DFT results

[vdW-DF3-opt2] Ca2AsPS6 [R3], +1% biaxial strain in the (0001) plane: energy relative to the unstrained cell = 1.216 meV/atom, mean in-plane stress, positive in tension = 0.822 GPa